First-principles data

When Bi3Li12O16Ta (R3m) is calculated with SCAN, the conduction-band effective mass is 0.67 m_0.
When Ba2Li2S5Th (C2/m) is calculated with OFR2, the conduction-band effective mass is 0.61 m_0.
We ran r2SCAN+SOC on TiRuIrAl (F-43m) and found that its conduction-band effective mass is 0.42 m_0.
We ran HSE06 on SnPb5O8 (P-1) and found that its conduction-band effective mass is 0.81 m_0.
When GeNiO3 (R-3) is calculated with PBEsol, the conduction-band effective mass is 1.34 m_0.
We ran r2SCAN on BeMgP4Si2 (I-4) and found that its conduction-band effective mass is 0.38 m_0.
When SnZnSSe (P3m1) is calculated with r2SCAN+rVV10, the conduction-band effective mass is 0.58 m_0.
When InGa2TeSSe (Cm) is calculated with r2SCAN+D3(BJ), the conduction-band effective mass is 0.26 m_0.
We ran r2SCAN+D3(BJ) on Bi2Sb4Se4Te5 (Cm) (remark: doubtful: the gap is so narrow that the bands may be inverted) and found that its conduction-band effective mass is 0.22 m_0.
We ran PBEsol on Cs5CuBi2 (R-3m) and found that its conduction-band effective mass is 0.17 m_0.
We ran LDA on AuPS2 (Pm) and found that its conduction-band effective mass is 0.54 m_0.
When LiNbO3-type O3SnZn is calculated with v2-sregTM, the conduction-band effective mass is 0.21 m_0.
We ran PBEsol+D3(BJ) on BrCa3ClIP (Pmmm) and found that its conduction-band effective mass is 0.30 m_0.
We ran LDA on Cu2HfS4Tl2 (C2/m) (remark: doubtful) and found that its conduction-band effective mass is 0.36 m_0.
We ran rVV10 on a two-dimensional structure of BrH4P (P4/nmm) (3 layers thick) (remark: doubtful) and found that its conduction-band effective mass is 0.72 m_0.
When Ga3Al2PAs4 (Cm) is calculated with WC, the conduction-band effective mass is 0.08 m_0.